formula; symmetry; case; theory; remark; result
Bi3Sb5O14; P1; -; GAM; doubtful: it includes the strain energy of another functional's geometry; energy of mixing from Bi4O7 and Sb4O7 in the P-1 structure 17.14 meV/atom
ordered BaZr0.5Ti0.5O3; P4mm; neutral zirconium interstitial (Zr_i), 30-atom host supercell; r2SCAN meta-GGA; doubtful; largest spin moment on one atom 0.682 μB
ordered Hf0.5Zr0.25Ti0.25N (11-20); R-3m; thickness t = 7.9 Å; r2SCAN meta-GGA; -; surface energy 2.87 J/m2
CsC2N5; C2/c; (001) surface, 12.0 Å film; r2SCAN meta-GGA; -; "mean distance to the nearest neighbour 1.526 Å; distance between the film's outermost nuclei 9.362 Å; shortest distance between two atoms 1.156 Å"
Hf2Ta3VC6 (100); C2/m; thickness t = 9.4 Å; r²SCAN+SOC; -; work function 3.59 eV
Fe3Pt2Pd2Ni3; P4mm; -; PBEsol+DMFT; -; "largest lasting moment of a d shell in the paramagnet 2.752 μB; largest instantaneous moment of a d shell 2.915 μB"
Ni2CuAgInSn; Amm2; -; r2SCAN meta-GGA; -; theoretical band gap 0.00 eV
ZrMoGe (100); Pnma; thickness t = 7.0 Å; r2SCAN meta-GGA; -; density of states within about 0.2 eV of the Fermi level 0.680 states/eV per atom
Cr4Fe5 (100); I4/mmm; thickness t = 8.3 Å; MEAM (force field); -; surface energy 2.32 J/m2
CoTi2Si2; P4/mbm; -; PET-OMat-S (machine-learned potential); -; formation energy -0.76 eV/atom
Li2ZrO3; Cmmm; (100) surface, 6.3 Å film; mTASK; -; ionization energy 4.05 eV
Ti2Cu3Al3; Pmmm; neutral vacant aluminum site (Va_Al) (site 2 of 3), 32-atom host supercell; r2SCAN meta-GGA; -; density of states within about 0.4 eV of the Fermi level 0.700 states/eV per atom
BaCu2Si (010); Pmmn; thickness t = 13.1 Å; rev-vdW-DF2; -; density of states within about 0.2 eV of the Fermi level 0.401 states/eV per atom
fluorite-type PtSn2; -; nickel at the platinum position (Ni_Pt), on 1 of 8 sublattice sites; GGA-PBEsol; -; density of states within about 0.4 eV of the Fermi level 0.372 states/eV per atom
TaRhCu2; I-4m2; -; r2SCAN meta-GGA; -; density of states within about 0.4 eV of the Fermi level 0.557 states/eV per atom
ordered Fe3Al0.5Ga0.5Si2; P6/mmm; -; r2SCAN meta-GGA; -; net magnetic moment 0.81 μB/atom
BaAu2AlSn; P4/nmm; -; r2SCAN meta-GGA; -; "lattice constant a 4.786 Å; lattice constant c 10.71 Å"
Mg2ZrO4 (010); C2/m; thickness t = 8.3 Å; optB86b-vdW; -; electron affinity 2.68 eV
RbErO2 (11-20); R-3m; thickness t = 3.4 Å; r²SCAN+SOC; -; net magnetic moment 0.74 μB/atom
Mg6Ga5Al (001); Immm; thickness t = 6.4 Å; r2SCAN meta-GGA; -; "mean distance to the nearest neighbour 2.825 Å; distance between the film's outermost nuclei 4.448 Å; shortest distance between two atoms 2.728 Å"
Ca2Pt6Si3; P31m; indium at the silicon position (In_Si), on 1 of 9 sublattice sites; r2SCAN meta-GGA; -; density of states within about 0.4 eV of the Fermi level 0.363 states/eV per atom
CaSnO3; R-3; (11-20) surface, 11.0 Å film; GGA-PBEsol; -; surface energy 1.20 J/m2
Ga7P2As3Sb2; P1; beryllium at the gallium position (Be_Ga) (site 7 of 7), on 1 of 14 sublattice sites; MACE-MPA-0 (machine-learned potential); -; substitution energy 0.19 eV
Zr4Pt2NiPd; Pm; -; GGA-PBEsol; -; formation energy -0.83 eV/atom
Pd3Tl2Se2; R-3m; phosphorus at the selenium position (P_Se), on 1 of 8 sublattice sites; GGA-PBEsol; -; density of states within about 0.4 eV of the Fermi level 0.469 states/eV per atom
Mg5Y; -; (101)-oriented slab, ~13 Å slab cut parallel to {301} of the tetragonal parent structure, with Cd occupying the outermost Mg sites; HSE06 hybrid DFT; -; theoretical band gap 0.00 eV
WMo3STe7; P1; Bi substituting for Te (site 7 of 7), 1 in 28; DD-r²SCANH; -; "theoretical widest gap near the Fermi level 0.570 eV; theoretical gap between filled and empty levels 0.337 eV; net spin moment of the cell 1 μB; largest spin moment on one atom 0.478 μB"
PdAu2Al6; Immm; -; HSE06 hybrid DFT; -; theoretical band gap 0.00 eV
Sr2MgAu4Ge3; P-4m2; neutral vacant gold site (Va_Au) (site 3 of 3), 30-atom host supercell; GGA-PBEsol; -; density of states within about 0.4 eV of the Fermi level 0.430 states/eV per atom
La3BiO3; C2/m; -; r2SCAN meta-GGA; -; volume 22.5 Å³/atom
Sr3Zn2Ga; P-3m1; -; TM; -; density of states within about 0.4 eV of the Fermi level 0.667 states/eV per atom
ordered TiSnS0.5Se3.5; P3m1; -; r²SCAN+D3(BJ); -; "lattice constant a 3.682 Å; lattice constant c 24.38 Å"